Simulation summary

Ca2La3Bi3 in P63/mcm; r2SCAN+rVV10; n(La 5d) per atom summed over filled states: 2.2; normalized first moment of the occupied La 5d projected density of states about EF: -1.81 eV; n(La 4f) per atom summed over filled states: 0.1; normalized first moment of the occupied La 4f projected density of states about EF: -1.76 eV; n(Bi 6s) per atom summed over filled states: 1.7; normalized first moment of the occupied Bi 6s projected density of states about EF: -11.19 eV
BaPdCuAl5 in Imm2; DFT (r2SCAN); bulk modulus K: 76 GPa
CuMnPtO6 in P-31c; DFT (r2SCAN); enthalpy of formation: -0.94 eV/atom
Zr2Rh2Ga3 in C2/m; DFT (r2SCAN); enthalpy of formation: -0.80 eV/atom
La2NiRhBi4 in P-4m2; r2SCAN+rVV10; mean Bader charge on lanthanum atoms: 1.48 e; mean Bader charge on nickel atoms: -0.31 e; mean Bader charge on rhodium atoms: -0.81 e; mean Bader charge on bismuth atoms: -0.46 e
NaInNpCl6 in P-31c; r2SCAN+U; Np magnetic moment: 2.89 μB
Zr3NbCo8 in R3m; DFT (r2SCAN); net magnetic moment μ: 0.79 Bohr magnetons per atom
Pd6Ag2Sn in C2/m; DFT (r2SCAN); ⟨V_Bader⟩(Pd): 16.2 Å³; ⟨V_Bader⟩(Ag): 15.7 Å³; ⟨V_Bader⟩(Sn): 15.4 Å³
C26H36N2O10Zn in C2; hybrid DFT (HSE06); computed VBM–CBM gap: 5.02 eV
O3-NaVS2 in R-3m; DFT (r2SCAN); ρλ figure of merit along the worst transport axis: 265 ×10⁻¹⁶ Ω m²; current spin polarisation P: 100 %
YScAgZn in F-43m; DFT (r2SCAN); ωp: 4.62 eV; square root of the mean-square Fermi velocity: 4.86 ×10⁵ m/s; product of resistivity and mean free path: 11.8 ×10⁻¹⁶ Ω m²
Cs2Rb3TlBr6 in C2/m; r2SCAN shifted to the HSE06 gap + SOC; long-wavelength refractive index: 1.70; high-frequency dielectric constant: 2.89; refractive index at 589 nm: 1.74; birefringence Δn at long wavelengths: 0.008; birefringence at a wavelength of 589 nm: 0.009; constringence: 26
Ba2MgAu in Amm2; DFT (r2SCAN); ωp: 2.83 eV; square root of the mean-square Fermi velocity: 3.99 ×10⁵ m/s; product of resistivity and mean free path: 25.9 ×10⁻¹⁶ Ω m²; smallest principal plasma frequency: 2.26 eV; highest plasma frequency ωp in any direction: 3.18 eV; product of bulk resistivity and mean free path (ρ0λ) along the optimal axis: 21.3 ×10⁻¹⁶ Ω m²
KBa4Ti5O14F in P4/mmm; DFT (r2SCAN); energy above the convex hull: 27 meV per atom; atomisation energy per atom: 6.26 eV/atom; crystal density: 5.62 g/cm3
Sc2CrZrS6 in R3; DFT (r2SCAN); minimum Cr–S interatomic distance: 2.49 Å; minimum Zr–S interatomic distance: 2.54 Å; minimum Sc–S interatomic distance: 2.55 Å
Sr3Th2ZrAs6 in C2/m; r2SCAN+rVV10; energy above the convex hull: 22 meV per atom; atomisation energy per atom: 5.09 eV/atom; crystal density: 6.31 g/cm3; SOC-corrected formation energy: -1.519 eV/atom
YSc8 in I4/mmm; DFT (r2SCAN); CIE 1976 lightness: 72; a* value: 3; colour coordinate b*: 2; CIE 1976 a,b chroma: 4
La2AlSb4 in P-4m2; r2SCAN+rVV10; bulk modulus K: 60 GPa
Sc2MgIn in Cmcm; DFT (r2SCAN); magnitude of the Mg quadrupole coupling constant: 1.89 MHz; highest-frequency Mg NQR line: 0.554 MHz; In-site Vzz: 1.22 ×10²¹ V/m²; electric field gradient asymmetry η at the indium nucleus: 0.69; magnitude of the In quadrupole coupling constant: 22.8 MHz; highest-frequency In NQR line: 3.65 MHz
Ba2AgAu4Ge3 in P-4m2; DFT (r2SCAN); enthalpy of formation: -0.51 eV/atom
Rb4NpPu3O8 in R-3m; DFT (r2SCAN); minimum Pu–O interatomic distance: 2.39 Å; minimum Np–O interatomic distance: 2.40 Å; minimum Rb–O interatomic distance: 2.95 Å
Li4RhPdCd2 in P-4m2; DFT (r2SCAN); spectral extent of optical hyperbolicity: 0.00 eV; mean imaginary part of the interband dielectric function from 800 to 2500 nm: 41
Mg5RhIn2 in I4/mmm; DFT (r2SCAN); ρλ figure of merit along the worst transport axis: 12.7 ×10⁻¹⁶ Ω m²
LaCo2Ge2 in P4/nmm; DFT (r2SCAN); enthalpy of formation: -0.46 eV/atom